Simulation summary

Compound	System	Functional	Remark	¹¹⁵In NQCC (C_Q) [MHz]
low-density amorphous InGaZnO4 (5.53 g/cm³)	In atom (bonded to 6 O; 2.59 Å from the defect) at an O vacancy (charge +2; the missing O was bonded to 2 In, 1 Ga and 1 Zn; nearest metals Zn at 2.2 Å, In at 2.5 Å, In at 2.6 Å, Ga at 3.0 Å and Ga at 3.3 Å)	LAK on r2SCAN geometries	such values missed their lab check, which had only other elements; a learned potential made the glass; includes a lasting rearrangement of the glass	-253